Computed values

cubic WN (Pm-3m), one Cl atom captured by the W monovacancy, Cl coordinated by 3 W and 7 N, host N displaced from the lattice sites
functional: DFT-r2SCAN
Cl LVM energy (lowest of 3 modes, fixed host): 25 meV
Cl vibrational energy ħω (middle of three modes, frozen host lattice): 37 meV
highest of the three localised-mode energies of chlorine (frozen host): 58 meV